Computed values

With r2SCAN+rVV10, we obtain for the band of the O-H stretch of hydrogen-bonded OH bonded to Si (the higher in wavenumber of 2 such; one mode per cell) at the reacting site after the step Hf-O-H* + AlMe3 → Hf-O-AlMe2* + CH4 (earlier: HfCl4 binds at O-H and loses Cl as HCl, then H2O replaces the grafted group's Cl with OH, releasing HCl (three times)) on α-cristobalite SiO2(101) with a single-silanol density of 4.9 nm⁻² (1.6 nm² supercell) (remark: not checked against measurements; the product may have lower forms) an out-of-plane IR intensity per cell of 140 km/mol.

With DFT (LDA), we obtain for Ru at the [001] Σ17 (410) symmetric tilt GB in fcc Cu (substituted for Cu, areal solute concentration 1.26 atoms/nm²) (remark: the functionals differ on the solute's moment) a m_Ru, magnetic moment of the Ru solute of 0.00 μ_B.

With r2SCAN with a full core hole, we obtain for an O atom (of a hydroxyl; neighbours In at 2.15 Å (which has 6 O), In at 2.19 Å (5 O), Zn at 2.42 Å (5 O); H at 0.985 Å; 0.98 Å from the defect) at interstitial H (charge +1; as a hydroxyl; nearest metals In at 2.4 Å, In at 2.6 Å, Ga at 2.6 Å, Ga at 2.6 Å and Zn at 2.7 Å) in amorphous phase of In-Ga-Zn-O with 3:2:1 cation stoichiometry (1 eV line broadening, absolute energy scale set by the measured peak of ZnO) (remark: not checked against measurements; a learned potential made the glass) a cross section at the 1st of 3 maxima in the O K-edge NEXAFS spectrum of 0.88 Mb, an O K-edge absorption cross section at the 2nd of 3 peaks of 1.25 Mb and an O K-edge XANES intensity at the top of peak 3 of 3 (as a cross section) of 1.23 Mb.

With HISS, we obtain for O vacancy with added H near the amorphous HfO2/amorphous In2O3 interface (within non-crystalline HfO2, 0.0 Å from interface no. 1) (remark: one site in one model; the defect moves or rebonds away from this site; a lower structure may be missing; the passivant doesn't stay bonded at the defect; its depth differs with its charge; not checked against measurements) an energy gain on capture of a free H atom (positive if bound), Fermi level at the a-In2O3 valence band maximum of 5.72 eV, an E_bind of H (isolated-atom reference, positive = stable against loss of the atom), EF at mid-gap of amorphous In2O3 of 4.24 eV and a binding energy of H relative to a free H atom (positive if bound), Fermi level at the CBM of amorphous In2O3 of 2.76 eV.

With r2SCAN+rVV10//rev-vdW-DF2, we obtain for the decomposition of surface-bound CH3C to surface-bound CH2C and hydrogen adatom on Ir(100) (remark: not checked against measurements) an energy change of the surface reaction, each species adsorbed on its own of 0.00 eV.

With DFT-r2SCAN, we obtain for an O atom (bonded to 2 In, 1 Ga and 1 Zn; 3.15 Å from the defect) at interstitial H (charge -1; as H on metal; nearest metals Zn at 1.7 Å, In at 1.8 Å, Ga at 2.8 Å, In at 3.3 Å and In at 3.4 Å) in amorphous phase of In-Ga-Zn-O with 4:1:1 cation stoichiometry (remark: such values missed their lab check; a learned potential made the glass; usually not the lowest form at this charge) a ¹⁷O C_Q of -1.52 MHz and a η (EFG) of 0.63.

Calculations on an O atom (bonded to 3 Ga at 1.86 to 1.95 Å) (the higher in coupling of 2 such) in amorphous gallium-zinc oxide (2:1 Ga:Zn) (non-defective cell, melt-quench realization 5) with LAK on r2SCAN geometries (remark: such values missed their lab check; a learned potential made the glass) yield a ¹⁷O C_Q of 5.72 MHz.

With r2SCAN molecular dynamics, we obtain for the recoil ejection of Zn(OH2) from the surface of a-InGaZnO4 with OH (reconstructed) + 5.2 HF nm⁻² (Zn(OH2) kicked collectively along the outward normal, 2 Zn–O + 2 Zn–F bonds to the surface, Zn depth 2.09 Å below the top atom, cell area 1.16 nm², 0 K) (remark: not checked against measurements; may be off, as the trajectory didn't conserve energy well; a learned potential made the glass; it's so stretched that it may come apart) an outward translational energy of desorbed ZnF(OH2) (estimated, 14.45 eV recoil) of 0.32 eV.

With DFT-r2SCAN, we obtain for Si on Ir's site in amorphous Ir45Ta55 (mean over sites) (remark: not checked against measurements; a learned potential made the glass; only 2 sites gave a value) a substitutional formation energy referenced to bulk Si and bulk Ir of 0.30 eV.

Calculations on the reaction O-InCl2* + H2O → O-InCl(OH)* + HCl (co-reactant's ligand exchange; following O-H* + InCl3 → O-InCl2* + HCl; the grafted In is bonded to one O and one OH of the surface) on hydroxylated bixbyite In2O3(111) with 3.4 bridging OH/nm² (surface cell area 1.78 nm²) with r2SCAN+rVV10 (remark: the saddle may be that of another motion) yield a ZPE contribution to the surface reaction barrier Ea, referenced to the adsorbed reactant of -0.11 eV and a ZPE correction to the transition state energy, referenced to the separated reactants of -0.04 eV.

With LAK on r2SCAN geometries, we obtain for an O atom (bonded to 1 In, 1 Ga and 1 Zn; to 1 In, 1 Ga and 2 Zn without the defect; 3.19 Å from the defect) at an O vacancy (charge +2; the missing O was bonded to 2 Ga and 1 Zn; nearest metals Ga at 1.9 Å, Zn at 2.3 Å, Ga at 2.6 Å, Zn at 3.2 Å and Zn at 3.2 Å) in amorphous phase of In-Ga-Zn-O with 1:2:1 cation stoichiometry (remark: such values missed their lab check; a learned potential made the glass) a ¹⁷O C_Q of 3.10 MHz.

Calculations on Cu diffusion along the coincidence interface of Ru(0001) with Ti-terminated TiN(111) (matched at 16:13 surface cells, rotated by 13.9°, TiN strained by 0.3% and 0.3%) with DFT-PBEsol (remark: the same calculation in r2SCAN missed its lab check; an idealized interface) yield an energy of substitutional Cu above the most favourable Cu configuration there of 0.00 eV and a relative energy of the substitutional Cu–vacancy pair on Ru sites, referenced to the most stable Cu state there of 1.70 eV.